DFT results

When Mo3ReS5Se3 [No. 156] (+1.6% biaxial strain in the (0001) plane, other dimensions held) is calculated with PBE, the largest spin moment on one atom is 0.379 μB.